Simulation summary

With r²SCAN+rVV10, we obtain for monoclinic (P21/c) ZrO2 with Co on 9.38% of the cation sites and compensating vacancies on 4.69% of the O sites (stress-free, one quasi-random Zr29Co3O61 cell) an ECN(Co) of 5.7, an average bond length of Co of 2.118 Å, an ECN(Zr) of 6.5, an average bond length of Zr of 2.130 Å, an ECN(O) of 3.4 and an average bond length of O of 2.131 Å.

With r2SCAN meta-GGA, we obtain for niobium on an iridium site at an antiphase domain boundary lying on (110) in AlIr (Pm-3m, cubic) (with a shift of 1/2[1-11], after sliding sideways from the ideal structure) a magnetic moment of Nb far from the fault of 1.45 μB.

With transition-state theory on optB88-vdW//r²SCAN+rVV10, we obtain for dichlorobis(cyclopentadienyl)hafnium adsorbed on H/Si(100)-(2×1) at one H per dimer atom (1.18 nm² cell) (remark: not checked against measurements) a log10(k_des/s⁻¹) for molecular desorption at 150 °C of 10.0, a log10(k_des/s⁻¹) for molecular desorption at 250 °C of 11.5, a log10(k_des/s⁻¹) for molecular desorption at 350 °C of 12.4 and a log10(k_des/s⁻¹) for molecular desorption at 450 °C of 13.1.

Calculations on the reaction MoCl5 → MoCl4* + Cl* at a full inhibitor layer of aniline (bound by aniline + OH* → C6H6N* + H2O; 4.5 per nm²) on amorphous Al2O3 with 7.2 OH/nm² (1.11 nm² cell, gas at 10 Pa) with transition-state theory on rev-vdW-DF2//r²SCAN+rVV10 (remark: not checked against measurements; a structure isn't fully relaxed; from a constrained structure, not a true saddle; one patch of a glass that a learned potential made; the final products' energy is unknown; the slab has a lower form; with estimated vibrations) yield a lg(r_net / s⁻¹) per site, competing pathways excluded, T = 250 °C of -36.7, a lg(r_net / s⁻¹) per site, competing pathways excluded, T = 400 °C of -29.1 and a lg(r_net / s⁻¹) per site, competing pathways excluded, T = 550 °C of -24.2.

Calculations on the AlCl3/monoclinic HfO2(-111) adsorption system, bare surface (coverage 0.76 per nm², intact) with r²SCAN+rVV10 yield a deformation energy of the substrate of 0.83 eV, an E_def(adsorbate) of 0.93 eV, an adsorbate-slab interaction energy, excluding deformation energies of -5.36 eV, a nonlocal correlation contribution to the adsorption energy (dispersion) of -0.42 eV, a ΔZPE_ads of 0.04 eV and a top harmonic vibrational wavenumber of the adsorbate of 815 cm^-1.

With ωB97M-V//r²SCAN+rVV10, we obtain for the reaction O-H* + Si(nPr)(OMe)3 → O-Si(nPr)(OMe)2* + MeOH (first ligand exchange) on amorphous SiO2 with 4.1 OH/nm² (1.45 nm² cell) (remark: r2SCAN+rVV10 missed its lab check on barriers; one patch of a glass that a learned potential made) a barrier height referenced to the adsorbed state of 1.48 eV, a transition-state energy relative to the separated reactants of 0.01 eV, an energy barrier of the reverse surface reaction, from adsorbed products of 1.45 eV and an overall activation energy, largest rise from any state to a later one, with desorption included of 1.48 eV.

With r²SCAN-D4//PBE0-D3(BJ), we obtain for the gas-phase reaction Al(CH3)2Cp → Al(CH3)Cp + CH3 (remark: not checked against measurements) a ΔH_298K of reaction of 296.9 kJ mol⁻¹.

Calculations on the TS1 structure for attack of HF on Si(OH)3-OSiH3 (a molecular model of SiO2) leading to Si–O cleavage in water (6 further explicit waters, etchant at 1 mol/L, associative path; at this point: Si-F forms) with ωB97M-V/SMD//B3LYP-D4 yield a Wiberg bond order between the central Si and the leaving O of 0.62, an IAO charge on the central Si atom of 1.90 e, an IAO partial charge of the leaving oxygen atom of -1.02 e and a bond order (Wiberg) of the nascent Si–F bond of 0.23.

Calculations on the gas-phase reaction RuCp2 + Si(OH)4 → Ru(OSi(OH)3)Cp + CpH (second reactant: a molecular model of a silanol, in a model with no Si-H; surface modeled: silica) with transition-state theory with Eckart tunneling on r²SCAN-D4//ωB97X-D3(BJ) (remark: not checked against measurements) yield a common logarithm of the high-pressure limiting rate coefficient in cm³ molecule⁻¹ s⁻¹ at 100 °C of -38.8, a common logarithm of the high-pressure limiting rate coefficient in cm³ molecule⁻¹ s⁻¹ at 200 °C of -32.5, a common logarithm of the high-pressure limiting rate coefficient in cm³ molecule⁻¹ s⁻¹ at 300 °C of -29.0 and a common logarithm of the high-pressure limiting rate coefficient in cm³ molecule⁻¹ s⁻¹ at 400 °C of -26.8.

With rev-vdW-DF2, we obtain for c-CH2CH2CH2CH2CH2CH on TiN(100) with mixed N/Ti termination a shortest C–Ti bond length between adsorbate and surface of 2.23 Å and a d_max(C-C) within the adsorbate of 1.54 Å.

Calculations on MoO2Cl2 adsorbed on hydroxylated m-ZrO2(-111) with 4.5 bridging OH/nm² (1.33 nm² cell) with optB88-vdW//r²SCAN+rVV10 (remark: not checked against measurements; includes a rearrangement of the surface) yield a molecular E_ads, negative for exothermic adsorption of -2.38 eV.

Calculations on the gas-phase reaction Hf(N(CH3)2)3Cp + C6H5OH → Hf(OC6H5)(N(CH3)2)3 + CpH (second reactant: a molecular model of a phenolic hydroxyl; surface modeled: an oxidised carbon mask, or a resist) with ωB97X-D3(BJ) yield an entropy of the singlet transition state relative to the separated reactants at 298 K and 1 bar of -196.8 J/(mol K) and a zero-point energy correction to the activation enthalpy from separated reactants (singlet pathway) of -11.1 kJ mol⁻¹.